Task: estimate the rev-vdW-DF2 result for W3Se3S2Te in Cm.
Answer: hole effective mass m_h* harmonically averaged over directions 0.876 m_e

Task: estimate the PBEsol result for rhombohedral MgPb4Se3Te2 in R-3m (remark: doubtful: the gap is so narrow that the bands may be inverted).
Answer: hole effective mass m_h* harmonically averaged over directions 0.146 m_e

Q: What does mBEEF give for orthorhombic Hg2MgSSe2 in Cmc21?
A: The hole effective mass m_h* harmonically averaged over directions is 0.297 m_e.

Task: estimate the BEEF-vdW result for PtTl2F6 in P-3m1 (remark: doubtful).
Answer: hole effective mass m_h* harmonically averaged over directions 4.138 m_e

Task: estimate the r2SCAN result for Sn7S5SeTe in R3m (remark: doubtful: the gap is so narrow that the bands may be inverted).
Answer: hole effective mass m_h* harmonically averaged over directions 0.224 m_e

Task: estimate the r2SCAN result for orthorhombic Ca2GeO4 in Ama2 (at the lattice parameters of Sr2GeO4) (remark: doubtful).
Answer: hole effective mass m_h* harmonically averaged over directions 1.228 m_e

Q: What does vdW-DF-cx give for triclinic F3I in P-1?
A: The hole effective mass m_h* harmonically averaged over directions is 1.799 m_e.

Q: What does PBEsol give for monoclinic lead magnesium sulfide Pb3Mg2S5 in C2/m?
A: The hole effective mass m_h* harmonically averaged over directions is 0.241 m_e.